According to GLLB-SC, Sr2Pb (#225) has a mean electron effective mass of 0.12 m_e. At the mBEEF level, CsK4CuO2Se (P4/mmm) shows a mean electron effective mass of 0.80 m_e. At the r2SCAN level, Cd2HgZnSe4 (#82) shows a mean electron effective mass of 0.07 m_e. At the GLLB-SC level, BaGeS2 (Pm) shows a mean electron effective mass of 0.68 m_e.